- L12 IrMn₃: PBE+D3 Mn spin moment 2.51 μ_B; vs measured: ordered moment 2.6 μB (L12 (AuCu3 type), for Mn)